Computed values

- Zr2Ti2CN3 in R3m: PET-OMat-S (machine-learned potential) (remark: without LO-TO splitting) highest-frequency Γ mode without LO–TO splitting 625 cm⁻¹
- AsRh2SiSr in I4mm: SevenNet-0 (machine-learned potential) (remark: without LO-TO splitting) highest-frequency Γ mode without LO–TO splitting 298 cm⁻¹
- GeN2Sr6 in C2/m: PET-OMat-S (machine-learned potential) (remark: without LO-TO splitting) highest-frequency Γ mode without LO–TO splitting 331 cm⁻¹
- Co2Ni in I4/mmm: PET-OMat-S (machine-learned potential) (remark: without LO-TO splitting) highest-frequency Γ mode without LO–TO splitting 261 cm⁻¹
- Ba2GeO2S2 in P21/m: PBEsol (remark: without LO-TO splitting) highest-frequency Γ mode without LO–TO splitting 678 cm⁻¹
- La3Fe2N3P2 in I4/mmm: PBEsol (remark: without LO-TO splitting) highest-frequency Γ mode without LO–TO splitting 763 cm⁻¹
- As5B4Ga in Imm2: PBEsol (remark: without LO-TO splitting) highest-frequency Γ mode without LO–TO splitting 678 cm⁻¹
- CHf2In2Ti4 in I4/mmm: PET-OMAD-S (machine-learned potential) (remark: doubtful: it relaxed to a cell whose proportions differ from the given one's by over 8%; without LO-TO splitting) highest-frequency Γ mode without LO–TO splitting 610 cm⁻¹
- PtY3Zn2 in P-3m1: PET-OMAD-S (machine-learned potential) (remark: without LO-TO splitting) highest-frequency Γ mode without LO–TO splitting 174 cm⁻¹
- B2Fe3 in P4/mbm: PBEsol (remark: without LO-TO splitting) highest-frequency Γ mode without LO–TO splitting 701 cm⁻¹
- Rh4Ni in R-3m: MACE-MPA-0 (machine-learned potential) (remark: without LO-TO splitting) highest-frequency Γ mode without LO–TO splitting 246 cm⁻¹
- MnGeCl4 in C2/m: rVV10 (remark: without LO-TO splitting) highest-frequency Γ mode without LO–TO splitting 228 cm⁻¹
- Al4Co5Ti in P4/mmm: MACE-MPA-0 (machine-learned potential) (remark: without LO-TO splitting) highest-frequency Γ mode without LO–TO splitting 377 cm⁻¹
- Ba2MnO6Po in Fm-3m: PBEsol (remark: not the ground state; without LO-TO splitting) highest-frequency Γ mode without LO–TO splitting 678 cm⁻¹
- KNa2P in Fm-3m: PET-OMat-S (machine-learned potential) (remark: without LO-TO splitting) highest-frequency Γ mode without LO–TO splitting 161 cm⁻¹
- Hf4C2SbAs in P-6m2: PBEsol (remark: without LO-TO splitting) highest-frequency Γ mode without LO–TO splitting 565 cm⁻¹